With HSE06+D3(BJ), we obtain for neutral Cu in an interstitial position (Cu_i) in BaH4O4P2 (Ccce) (44-atom simulation cell, with respect to the elemental phases) (remark: doubtful: it includes the strain energy of another functional's geometry) a ΔEf of 3.82 eV.